DFT results

crystal & space group & case & theory & shortest N–N distance [Å] & shortest N–W distance [Å] & shortest W–W distance [Å] \\
\hline
W2N & I41/amd & randomly placed W vacancies, 12.0 per 100 lattice sites, or 18% of the W sites & DFT (PBEsol) & 2.53 & 1.80 & 2.53 \\